LaScNi2Ga2 (P-3m1), neutral Ga-on-Sc antisite, 24-atom cell, from the pure elements / r2SCAN meta-GGA / formation enthalpy 0.98 eV
Ti2Fe3As2 (R3m) / r2SCAN meta-GGA / E_form -0.39 eV atom⁻¹
chalcopyrite CuBSe2, iodine substitutional on selenium, 1/16 substitution / rMS-RPBEl / net spin magnetic moment per cell 1 μ_B / maximum local spin moment 0.191 μ_B
Tl2CuAgCl6 (No. 139), (100) surface plane, d_slab = 13.7 Å / DFT (PBEsol) / E_surf 0.24 J m-2
KRbS (No. 62), (010) surface plane, d_slab = 9.9 Å / r2SCAN+D4+SOC / electron affinity (EA) 1.00 eV
Ga3Pd2Ca (No. 191), yttrium substitutional on calcium, 1/6 substitution / r2SCAN meta-GGA / unit cell dimension a 5.376 Å / cell parameter along the c axis 4.219 Å / ⟨d_NN⟩ (dopant site, 18-fold coordination) 3.295 Å / relative change in volume per atom -0.409 %
orthorhombic calcium chloride (No. 58), yttrium substitutional on calcium, 1/8 substitution / DFT-LDA / net spin magnetic moment per cell 0.976 μ_B / maximum local spin moment 0.728 μ_B
Al3NiLuLa2Ge2 (No. 38) / r2SCAN meta-GGA / E_form -0.74 eV atom⁻¹
Al6GaP4As3 (No. 160), neutral gallium-on-phosphorus antisite defect (site 4 of 4), periodic cell with 42 atoms / r2SCAN meta-GGA (remark: doubtful: the moment doesn't fit the electron count, so bands are partly filled on this k-mesh) / net spin magnetic moment per cell 1.75 μ_B / maximum local spin moment 0.300 μ_B
PtRb4As2 (No. 166) / HSE06 hybrid DFT (remark: doubtful: it includes the strain energy of another functional's geometry) / E_form -0.39 eV atom⁻¹
MgIrO4 (P21/c), (001) surface, 5.0 Å film / SG4 (remark: doubtful: it includes the strain energy of another functional's geometry) / E_surf 1.23 J m-2
CdZn5S2Se4 (P1), Fe substituting for Zn (site 5 of 5), 1 in 10 / MS-PBEl / net spin magnetic moment per cell 4 μ_B / maximum local spin moment 3.442 μ_B